When atomic Ti adsorbed on Al-terminated γ-TiAl(110) precovered with 15.3 Al per nm² (cell cross-section 1.37 nm^2) is calculated with optB88-vdW//rev-vdW-DF2 (remark: the same calculation in rev-vdW-DF2 missed its lab check on clean surfaces), the formation energy, Ti(s) reference is 0.73 eV and the adsorption energy penalty vs. the clean surface (positive = weaker binding) is 0.16 eV.

We ran optB88-vdW//rev-vdW-DF2 on atomic Ru adsorbed on Ru/Si-terminated CsCl-type RuSi(110) precovered with 14.4 Ru per nm² (0.97 nm² cell) (remark: the same calculation in rev-vdW-DF2 missed its lab check on clean surfaces; the surface itself rearranges; the program warned about an electronic state) and found that its formation energy, Ru(s) reference is -0.16 eV and its adsorption energy penalty vs. the clean surface (positive = weaker binding) is -1.93 eV.

When nitrogen vacancy near the Si₂N₂O/Si(001) interface (4.3 Å into the amorphous Si₂N₂O from interface 1, site bonded to 3 Si, EF at the VBM of Si, vs. N₂ molecules) is calculated with HSE06 (remark: one site in one model; not checked against measurements), the E_form(q = +1) is 3.17 eV, the E_form(q = 0) is 3.47 eV and the E_form(q = -1) is 4.52 eV.

We ran r²SCAN+rVV10//rev-vdW-DF2 on adsorbed SiI₂N(CH₃)₂ on the Mo–Si-terminated t-MoSi₂(110) surface (t = tetragonal) (remark: the same calculation in rev-vdW-DF2 missed its lab check; an adsorbate has partly split; some starts fell apart, so it may be short-lived) and found that its E_form relative to CH₄, NH₃, SiH₄, HI and H₂ gases is -2.54 eV.

We ran r²SCAN+rVV10//rev-vdW-DF2 on CH₃CCH₃ on Al-terminated NiAl(100) (remark: the same calculation in rev-vdW-DF2 missed its lab check) and found that its formation energy relative to CH₄(g) and H₂(g) is 1.82 eV.

We ran HSE06+D3(BJ) on near-interface V_O, amorphous HfO₂ on 1L WS₂ (depth 2.2 Å in a-HfO₂ from interface 2, 3-fold Hf-coordinated site, EF = EV(1L-WS₂), O₂ molecule as reference) (remark: one site in one model; a lower structure may be missing; not checked against measurements) and found that its E_form(q = +2) is 0.10 eV.

When O_i in amorphous InGaZnO₄ with a low mass density of 5.53 g/cm³ (at a site where it rests at charge 0 as a peroxide ion, with O bonded to Zn at 2.00 Å, In at 2.16 Å, and O bonded to Zn at 2.06 Å, Zn at 2.11 Å, In at 2.28 Å, Fermi level at the conduction band minimum, against ½O2) is calculated with HISS (remark: a learned potential made the glass; not checked against measurements, and a related check on crystals missed; one site in one model), the E_form, charge state 0 is 0.60 eV.

When an O vacancy near the interface of Al2O3 on In-terminated InP(001) (0.1 Å into the amorphous Al2O3 from interface 1, the upper cation-terminated (001) face of InP against Al2O3, at a site bonded to 1 Al + 2 In, Fermi level at the VBM of InP, against O2 molecules) is calculated with HSE06 (remark: one site in one model; includes a wider rearrangement of the stack; not converged with the cell's size; a lower structure may be missing; not checked against measurements), the E_form(q = +2) is 3.52 eV.

We ran rev-vdW-DF2 on CH₃CHI on the (0001) surface of ruthenium precovered with 2.0 CH₂CHCHCH₂ species per nm² (cell cross-section 1.02 nm^2) (remark: this method missed its lab check on clean surfaces; an adsorbed state may be short-lived) and found that its energy of formation from CH₄(g), HI(g) and H₂(g) is 2.02 eV and its adsorption energy penalty vs. the clean surface (positive = weaker binding) is 0.14 eV.

We ran DD-PBE0 on O_i defect in amorphous In-Ga oxide, cation ratio In:Ga = 2:1 (where the defect of charge 0 is a peroxide species, first O coordinated to Ga at 1.92 Å and In at 2.18 Å, second to In at 2.15 and 2.26 Å, EF at the bottom of the conduction band, with respect to 1/2 O₂) (remark: a learned potential made the glass; not checked against measurements, and a related check on crystals missed; one site in one model) and found that its E_form, charge state 0 is 0.89 eV and its E_form, charge state -2 is -1.39 eV.

We ran rev-vdW-DF2 on CH₃CHI on Cl-precovered Ir(111) (7.8 Cl/nm²) (cell cross-section 1.03 nm^2) (remark: this method missed its lab check on clean surfaces; the search may have missed a lower arrangement of the layer) and found that its energy of formation from CH₄(g), HI(g) and H₂(g) is 1.64 eV.

We ran optB88-vdW//rev-vdW-DF2 on HfNF3 adsorbed on Hf/N-terminated HfN(100) (remark: the same calculation in rev-vdW-DF2 missed its lab check) and found that its energy of formation from Hf(s), HF(g), NH₃(g) and H₂(g) is -8.89 eV.

When O interstitial near the interface of SiO₂ and Si₀.₅Ge₀.₅(001) strained to Si (2.4 Å into the amorphous SiO2 from interface 1, bonded to 2 Si at charge 0, bonded to 2 Si at charge -2, Fermi level at the VBM of Si0.5Ge0.5, against O2 molecules) is calculated with HSE06 (remark: one site in one model; includes a wider rearrangement of the stack; not converged with the cell's size; its depth differs with its charge; not checked against measurements), the E_form(q = -2) is -0.15 eV.

When CHCCCHCO on Rh(100) is calculated with rev-vdW-DF2 (remark: this method missed its lab check), the energy of formation from CH₄(g), H₂O(g) and H₂(g) is 5.29 eV.

We ran r2SCAN on Sn_Ga near the interface of an a-SiO₂ layer on a-InGaZnO₄ (model #2) (2.5 Å into the amorphous InGaZnO4 from interface 1, at a site bonded to 4 O, Fermi level at the VBM of amorphous InGaZnO4, against grey Sn and α-Ga) (remark: one site in one model; includes a wider rearrangement of the stack; not checked against measurements) and found that its E_form(q = +1) is -0.65 eV.

We ran HSE06 on interstitial H near the interface of HfO2 on In-terminated InAs(001) (7.1 Å into the InAs from interface 2, the lower cation-terminated (001) face of InAs against HfO2, bonded to 1 As at charge +1, bonded to 1 In at charge -1, Fermi level at the VBM of InAs, against H2 molecules) (remark: one site in one model; its depth differs with its charge; not checked against measurements) and found that its E_form(q = +1) is 0.42 eV and its E_form(q = -1) is 2.19 eV.